Calculated properties

Calculations on neutral O in an interstitial position in TiPt in P4/mmm (32-atom supercell, Ti-rich conditions) with HSE06 (remark: doubtful: it includes the strain energy of another functional's geometry) yield a formation enthalpy of -2.78 eV. With PBEsol, we obtain for neutral Cu on the Al site in Pt3CuAl2 in P4/mmm (24-site supercell, all Δμ = 0 relative to the elemental phases) a formation enthalpy of 1.05 eV. With PBEsol, we obtain for neutral Ti on the Nb site (site 2 of 3) in Zr2TiNb3N6 in P3m1 (48-site supercell, all Δμ = 0 relative to the elemental phases) a formation enthalpy of -0.84 eV. Calculations on neutral Zr on the Ta site (site 2 of 2) in ordered Hf0.5Zr1.5TaN3 in Cm (36-site supercell, all Δμ = 0 relative to the elemental phases) with PBEsol yield a formation enthalpy of -1.27 eV. With PBEsol, we obtain for neutral N in an interstitial position in Ni2AgAl3 in P4/mmm (24-site supercell, all Δμ = 0 relative to the elemental phases) (remark: doubtful) a formation enthalpy of 1.09 eV. With HSE06, we obtain for a neutral Sc vacancy defect (site 2 of 6) in MgSc3N in P1 (30-site supercell, all Δμ = 0 relative to the elemental phases) (remark: doubtful: it includes the strain energy of another functional's geometry) a formation enthalpy of 3.00 eV. Calculations on a neutral Mg vacancy defect (site 3 of 3) in Mg5HfAu6 in P-1 (24-site supercell, all Δμ = 0 relative to the elemental phases) with PET-OMAD-S (machine-learned potential) yield a formation enthalpy of 1.87 eV. With PBEsol, we obtain for a neutral O vacancy defect (next to 3 Ga and 2 Mg) in MgGaAlO4 in C2/m (42-site supercell, all Δμ = 0 relative to the elemental phases) a formation enthalpy of 4.99 eV. Calculations on a neutral Cu interstitial in CuInTe2 in R3m (28-atom cell, from the pure elements) with MS-PBEl (remark: doubtful: it includes the strain energy of another functional's geometry) yield a formation enthalpy of 0.80 eV. Calculations on a neutral Ni vacancy defect (site 5 of 5) in MnPt3Ni8 in P2/m (24-site supercell, all Δμ = 0 relative to the elemental phases) with MACE-MPA-0 (machine-learned potential) yield a formation enthalpy of 1.38 eV. With PET-OMat-S (machine-learned potential), we obtain for a neutral Ir-on-In antisite in La3IrIn3Sn2 in P31m (27-atom cell, from the pure elements) a formation enthalpy of 0.78 eV. With PET-OMAD-S (machine-learned potential), we obtain for a neutral Cu vacancy in AuAgCu2 in P4/mmm (32-atom cell, from the pure elements) a formation enthalpy of 0.68 eV. With PET-MAD-S 1.6 (machine-learned potential), we obtain for a neutral Se vacancy defect (site 2 of 3) in a sheet of ordered In2SSe1.5Te0.5 (20-site supercell, all Δμ = 0 relative to the elemental phases) a formation enthalpy of 1.68 eV. Calculations on a neutral As vacancy defect (site 5 of 6) in In4GaBAs6 in P1 (36-site supercell, all Δμ = 0 relative to the elemental phases) with r2SCAN yield a formation enthalpy of 1.64 eV. Calculations on a neutral Al vacancy defect (site 1 of 4) in ordered AlP0.25As0.75 in R3m (32-site supercell, all Δμ = 0 relative to the elemental phases) with rSCAN (remark: doubtful: it includes the strain energy of another functional's geometry) yield a formation enthalpy of 5.09 eV. Calculations on a neutral Sc vacancy defect (next to 2 As, 1 Se and 3 Te) in ordered Sc3AsTe1.5Se0.5 in C2/m (36-site supercell, all Δμ = 0 relative to the elemental phases) with r²SCAN+SOC (remark: doubtful: it includes the strain energy of another functional's geometry) yield a formation enthalpy of 1.52 eV. With TPSS, we obtain for a neutral Si-on-Au antisite in Pd2AuSi4 in R-3m (28-atom cell, from the pure elements) (remark: doubtful: it includes the strain energy of another functional's geometry) a formation enthalpy of 0.54 eV. Calculations on neutral Se on the Al site (site 1 of 2) in ZnAl2SeTe3 in P1 (35-site supercell, all Δμ = 0 relative to the elemental phases) with HSE06 (remark: doubtful: it includes the strain energy of another functional's geometry) yield a formation enthalpy of 3.46 eV. With r²SCAN+D3(BJ), we obtain for a neutral Bi vacancy in BiSb2Te4 in R-3m (28-atom cell, from the pure elements) (remark: doubtful) a formation enthalpy of -0.69 eV. Calculations on a neutral Bi vacancy defect (site 1 of 2) in Ca8Bi5S in I-4 (28-site supercell, all Δμ = 0 relative to the elemental phases) with r²SCAN+D4 (remark: doubtful: it includes the strain energy of another functional's geometry) yield a formation enthalpy of 1.20 eV. Calculations on a neutral Y vacancy defect in YHfPt6 in P4/mmm (32-site supercell, all Δμ = 0 relative to the elemental phases) with HSE06 (remark: doubtful: it includes the strain energy of another functional's geometry) yield a formation enthalpy of 6.21 eV. With optPBE-vdW, we obtain for a neutral Pt vacancy defect (site 3 of 4) in Mg2Pt9Sn in P4/mmm (24-site supercell, all Δμ = 0 relative to the elemental phases) a formation enthalpy of 1.82 eV. With SevenNet-l3i5+D3(BJ) (machine-learned potential), we obtain for a neutral Ge vacancy defect (next to 1 Ni, 3 Pt and 6 Ti) in Ti4Pt3NiGe4 in Amm2 (24-site supercell, all Δμ = 0 relative to the elemental phases) a formation enthalpy of 2.95 eV. With PET-MAD-S 1.6 (machine-learned potential), we obtain for a neutral C vacancy defect (next to 6 Hf) in ordered Hf1.5Zr0.5CN in R3m (32-site supercell, all Δμ = 0 relative to the elemental phases) a formation enthalpy of 2.44 eV. With PBEsol, we obtain for neutral Sc on the Ir site in Sc3IrO7 in C2221 (44-site supercell, all Δμ = 0 relative to the elemental phases) (remark: not the ground state; doubtful) a formation enthalpy of -5.83 eV. With PET-OMAD-S (machine-learned potential), we obtain for a neutral Ca vacancy defect in Ca2MgPt7P3 in I-4m2 (26-site supercell, all Δμ = 0 relative to the elemental phases) a formation enthalpy of 3.71 eV. With HSE06, we obtain for a neutral Zn vacancy defect in SrCaNiZn in R3m (28-site supercell, all Δμ = 0 relative to the elemental phases) (remark: doubtful: it includes the strain energy of another functional's geometry) a formation enthalpy of 1.07 eV. With r²SCAN+SOC, we obtain for a neutral Pd vacancy (4-fold site) in Pd5S2 in P-1 (28-atom cell, S-rich) (remark: doubtful: it includes the strain energy of another functional's geometry) a formation enthalpy of 0.00 eV. With r2SCAN, we obtain for neutral Al on the P site (site 1 of 3) in ordered Ga0.75Al0.25P0.375As0.625 in Pm (32-site supercell, all Δμ = 0 relative to the elemental phases) (remark: doubtful) a formation enthalpy of 2.85 eV. Calculations on a neutral Cd vacancy defect (site 5 of 6) in ordered CdS0.875Se0.125 in Pmm2 (32-site supercell, all Δμ = 0 relative to the elemental phases) with r²SCAN+D3(BJ)-ATM yield a formation enthalpy of 4.23 eV. With r2SCAN, we obtain for a neutral Hg-on-Te antisite (site 6 of 6) in CdHg5Te6 in P1 (24-atom cell, from the pure elements) a formation enthalpy of 1.45 eV. Calculations on a neutral Al vacancy (14-fold site) in CaMn4Al8 in Immm (26-atom cell, from the pure elements) with PBEsol (remark: doubtful: it relaxed to a cell whose proportions differ from the given one's by over 8%) yield a formation enthalpy of 2.64 eV.